Crystal  Space group  Case  Functional  Remark  Result
monoclinic InAl7N8  Cm, No. 8  point defect P_{N}, ordered-alloy cell, site 2a, Al coordination number 4, mean interatomic distance to these Al atoms 1.94 Å  r2SCAN  this charge state isn't settled  distance from the P atom to its nearest neighbour, Al (charge +1) 2.25 Å; displacement of the P atom from the lattice site (charge +1) 0.04 Å; distance from the P atom to its nearest neighbour, Al (charge 0) 2.22 Å; displacement of the P atom from the lattice site (charge 0) 0.06 Å
aluminium antimonide  -  point defect P_{i}  r²SCAN+rVV10  -  distance from the P atom to its nearest neighbour, Al (charge +1) 2.23 Å; distance from the P atom to its nearest neighbour, Al (charge 0) 2.32 Å; distance from the P atom to its nearest neighbour, Al (charge -1) 2.26 Å